## amorphous InGaZnO4 with a low mass density of 5.53 g cm⁻³, Ga atom (neighbours O at 1.83, 1.84 and 1.88 Å; H at 1.65 Å; nearest metal In at 3.02 Å; 1.65 Å from the defect) at an O vacancy holding one H (charge +1; as H on metal; the missing O was bonded to 2 In, 1 Ga and 1 Zn; nearest metals Ga at 1.8 Å, In at 2.2 Å, In at 2.6 Å, Zn at 3.6 Å and Zn at 3.7 Å)
r2SCAN ΔSCF results
remark: not checked against measurements; a learned potential made the glass; includes a lasting rearrangement of the glass; without the cell's charged background, about 0.2 eV higher per unit of positive charge
core-level Ga 2p binding-energy shift (relative to its element's mean in the defect-free film): -0.03 eV